First-principles data

Within DFT (r2SCAN), interstitial Zr in amorphous Ta₇₅Si₂₅ (relaxed from the largest voids, mean over sites) (remark: a learned potential made the glass) is found to have a Bader charge of Zr at the saddle point of the lowest-barrier hop of 0.92 e, a Bader volume of Zr at the saddle point of the lowest-barrier hop of 15.0 Å3, a magnetic moment of Zr at the saddle point of the lowest-barrier hop of 0 Bohr magnetons and a shortest interatomic distance to Zr at the saddle point of the minimum-barrier jump of 2.60 Å.
A surface Zr atom (bonded to 6 O, and to Cl of the adsorbate; 1.1 Å below the adsorbate-free surface's top heavy atom; one of 2 alike) beside intact adsorbed TaCl5 on bare monoclinic ZrO2(-111) (coverage 0.75 per nm²) was studied in r2SCAN on r2SCAN+rVV10 geometries, where its Zr Bader charge (ground state) equals 2.65 e, its atoms-in-molecules (AIM) charge on Zr with the core vacancy present and its charge counted equals 2.68 e and its full span of initial-state Zr 3d5/2 XPS shifts within the set of like atoms (highest − lowest) equals 0.14 eV.
Zr(La)-Hf(La) in hexagonal La₂O₃ (charge +2, on the O site with 4 La at 2.37 to 2.45 Å, atom: Zr with 5 O at 2.01 to 2.16 Å, part of the defect) was studied in DFT (r2SCAN), where its net Bader charge on Zr in the ground state equals 2.55 e.
interstitial Zr in amorphous TiB₂ (relaxed from the largest voids, mean over sites) was studied in DFT (r2SCAN) (remark: a learned potential made the glass), where its Bader charge of Zr at the saddle point of the lowest-barrier hop equals 1.14 e, its Bader volume of Zr at the saddle point of the lowest-barrier hop equals 14.3 Å3, its magnetic moment of Zr at the saddle point of the lowest-barrier hop equals 0 Bohr magnetons and its shortest interatomic distance to Zr at the saddle point of the minimum-barrier jump equals 2.27 Å.
Within DFT (r2SCAN), vacancy-mediated zirconium diffusion in Al₃Sc (Pm-3m) (starting from Zr on Al's site and a vacancy of Al, whose lowest pair has Zr moved to Sc's site) is found to have a Bader atomic charge of zirconium in the transition-state configuration of 0.48 e, a Zr magnetic moment at the saddle point of 0 Bohr magnetons, a relaxation volume at the saddle point of 15.3 Å3, a nearest zirconium-aluminum distance at the transition state of 2.84 Å and a nearest zirconium-scandium distance at the transition state of 2.97 Å.
Within DFT (r2SCAN), Hᵢ-Ta(Hf) in ordered Hf₀.₅Zr₀.₅O₂ (Pc) (polar orthorhombic phase, Hf and Zr in alternate (001) planes, charge 0, atom: Zr with 7 O at 2.05 to 2.36 Å and 1 H at 2.15 Å, 2.2 Å from the defect) is found to have a net Bader charge on Zr in the ground state of 2.64 e and a defect-induced change in the Bader charge on zirconium of -0.03 e.
A Zr atom (bonded to 6 O at 2.05 to 2.26 Å and 1 F at 2.25 Å; bonded to the added F; 3.0 Å into the orthorhombic Hf0.5Zr0.5O2 from the electrode's outer plane that the polarization points away from) at interstitial F (2.1 Å into the orthorhombic Hf0.5Zr0.5O2 from the electrode's outer plane that the polarization points away from) in a stack of o-Hf₀.₅Zr₀.₅O₂ layer with TiN(111) contacts on both sides and a surplus of 5.6 O atoms per nm² was studied in DFT (r2SCAN) (remark: one small model of the interface; the oxide has a head-to-head domain wall), where its Zr Bader charge (ground state) equals 2.66 e and its number of electrons gained by the core-ionized atom in bands within ~1 eV of E_F equals 0.76.